Simulation summary

At the SevenNet-l3i5 (machine-learned potential) level, ZrCo2Si3 [I4/mmm] shows a lowest q = 0 optical phonon frequency ν_opt (minus sign if imaginary) of 65.12 cm⁻¹.

At the PBEsol level, HgIrF6 [R-3] shows a lowest q = 0 optical phonon frequency ν_opt (minus sign if imaginary) of 94.89 cm⁻¹.

According to PBEsol, LuInAl2O6 [P4/mmm] has a lowest q = 0 optical phonon frequency ν_opt (minus sign if imaginary) of -369.2 cm⁻¹.

According to PBEsol, Au2WSe [R-3m] has a lowest q = 0 optical phonon frequency ν_opt (minus sign if imaginary) of 25.01 cm⁻¹.

According to SG4, K3AuS2 [R32] has a lowest q = 0 optical phonon frequency ν_opt (minus sign if imaginary) of -26.37 cm⁻¹, a mean electronic dielectric constant ε_∞ of 2.998 and a directionally averaged long-wavelength refractive index of 1.732.

According to SevenNet-0 (machine-learned potential), LiAuF2 [R-3m] has a lowest q = 0 optical phonon frequency ν_opt (minus sign if imaginary) of 102.4 cm⁻¹.

According to MACE-MPA-0 (machine-learned potential), Fe6Ga2N [Fm-3m] has a lowest q = 0 optical phonon frequency ν_opt (minus sign if imaginary) of 106.1 cm⁻¹.

According to PET-OMat-S (machine-learned potential), ScInC3N6 [Cm] has a lowest q = 0 optical phonon frequency ν_opt (minus sign if imaginary) of 66.57 cm⁻¹.

At the r²SCAN+D4 level, C2H5F6N2Bi [P21/c] shows a lowest q = 0 optical phonon frequency ν_opt (minus sign if imaginary) of 29.16 cm⁻¹, a mean electronic dielectric constant ε_∞ of 2.288 and a directionally averaged long-wavelength refractive index of 1.513.

At the HSE06 level, Ni2CuGa [P4/mmm] shows a lowest q = 0 optical phonon frequency ν_opt (minus sign if imaginary) of 143.7 cm⁻¹.

According to HISS, NbPt2Ni [I4/mmm] has a lowest q = 0 optical phonon frequency ν_opt (minus sign if imaginary) of 124.2 cm⁻¹.

At the PBEsol level, TaMo6 [I4/mmm] shows a lowest q = 0 optical phonon frequency ν_opt (minus sign if imaginary) of 84.85 cm⁻¹.

At the MACE-MPA-0 (machine-learned potential) level, Bi2S3O10 [C2/c] shows a lowest q = 0 optical phonon frequency ν_opt (minus sign if imaginary) of 40.19 cm⁻¹.

According to PET-OMat-S (machine-learned potential), CsTlZn2P2 [P-3m1] has a lowest q = 0 optical phonon frequency ν_opt (minus sign if imaginary) of 25.06 cm⁻¹.

At the PBEsol level, ScPtCuSn [F-43m] shows a lowest q = 0 optical phonon frequency ν_opt (minus sign if imaginary) of 84.65 cm⁻¹.

At the PET-OMat-S (machine-learned potential) level, AgSnGe2Te4 [P2/m] shows a lowest q = 0 optical phonon frequency ν_opt (minus sign if imaginary) of -43.82 cm⁻¹.